{"formula": "wurtzite AlN", "case": "Al-site Be adjacent to Al-site Hf, charge -1, spin 1/2, about C1 symmetry, nucleus: Al with 4 N at 1.87 to 1.90 Å, 3.35 Å from the atom with the most spin", "xc": "r2SCAN on HSE06 geometries", "remark": "the isotropic part lacks core polarization", "isotropic ²⁷Al hyperfine coupling a [MHz]": 43.3, "axial ²⁷Al hyperfine coupling b (A∥ = a + 2b) [MHz]": 2.05}
{"formula": "α-Al2O3", "sg": "R-3c", "case": "C on O's site next to interstitial Cu, charge +1, spin 1, about C1 symmetry, nucleus: Al with 5 O at 1.84 to 2.10 Å and 1 C at 1.97 Å, 1.97 Å from the atom with the most spin", "xc": "PBEsol on HSE06 geometries", "remark": "the isotropic part lacks core polarization", "isotropic ²⁷Al hyperfine coupling a [MHz]": 13.8, "axial ²⁷Al hyperfine coupling b (A∥ = a + 2b) [MHz]": 3.10}